Computed values

Task: estimate the rev-vdW-DF2 result for Sn$_3$Cd$_4$S$_7$ [Imm2] (remark: doubtful: it includes the strain energy of another functional's geometry).
Answer: enthalpy of formation -0.59 eV per atom

Task: estimate the RPA@r2SCAN result for RuNiAl$_3$ [P3m1].
Answer: enthalpy of formation -0.49 eV per atom

Q: What does DFT-r2SCAN give for MnFe2Co4Pt2 [P3m1] (remark: doubtful: it includes the strain energy of another functional's geometry)?
A: The enthalpy of formation is 0.01 eV per atom.

Q: What does DFT-PBEsol give for U2Ir2In [P4/mbm]?
A: The enthalpy of formation is -0.34 eV per atom.